Computed values

## tetragonal NiO (I4/mmm), spins up-up-down
rev-vdW-DF2 results
magnetic moment: 0.33 μB per atom

## orthorhombic FePd$_3$Pt$_5$ (Imm2), spins alternating (110) planes
r2SCAN results
magnetic moment: 0.00 μB per atom